{"formula": "Mg3Y", "sg": "Pm-3m", "xc": "rev-vdW-DF2", "atomic volume [Å³ per atom]": 25.0}
{"formula": "IrRhPt₁₀", "sg": "C2/m", "case": "+1.5% biaxial strain in the (001) plane", "xc": "PET-MAD-S 1.6 (machine-learned potential)", "atomic volume [Å³ per atom]": 15.3}